DFT results

HfSSe, two-dimensional structure
functional: r2SCAN
cell parameter a: 3.704 Å
b: 6.406 Å
nearest-neighbor distance averaged over all atoms: 2.578 Å
vertical distance between the top and bottom atoms: 3.163 Å
average nearest-neighbor distance around Se (CN = 3): 2.675 Å

trigonal GaIn7Se6S2 (P3m1, No. 156), cadmium-for-indium substitution (site 2 of 7), 1 out of 21
functional: r²SCAN+D3(BJ)
cell parameter a: 3.963 Å
unit-cell parameter c: 33.06 Å
average distance from the impurity site to the 4 nearest atoms: 2.611 Å
relative change in volume per atom: -0.321 %

trigonal Cu8Sc8PO15 (P3m1, No. 156)
functional: r2SCAN
cell parameter a: 6.485 Å
unit-cell parameter c: 11.59 Å

Pd3AuTe8 (C2/m)
functional: r2SCAN
cell parameter a: 10.43 Å
b: 8.178 Å
unit-cell parameter c: 8.813 Å

zincblende HgTe, antimony-for-mercury substitution, doped with 25% antimony
functional: r2SCAN
cell parameter a: 6.765 Å
average distance from the impurity site to the 4 nearest atoms: 3.005 Å
relative change in volume per atom: 8.783 %

h-WO3 (P6/mmm, No. 191), copper-for-tungsten substitution, 1 out of 6
functional: r2SCAN
cell parameter a: 7.344 Å
unit-cell parameter c: 3.799 Å
average distance from the impurity site to the 6 nearest atoms: 1.911 Å
relative change in volume per atom: -1.160 %

rhombohedral NbCsCl6 (R-3m, No. 166), titanium-for-niobium substitution, 1 out of 4
functional: r2SCAN
cell parameter a: 6.896 Å
unit-cell parameter c: 18.76 Å
average distance from the impurity site to the 6 nearest atoms: 2.335 Å
relative change in volume per atom: -1.344 %

Ir3Zn (P-6m2)
functional: PBEsol
cell parameter a: 2.724 Å
unit-cell parameter c: 8.667 Å
mass density: 19.14 g/cc
nearest-neighbor distance averaged over all atoms: 2.665 Å
shortest interatomic distance d_min: 2.652 Å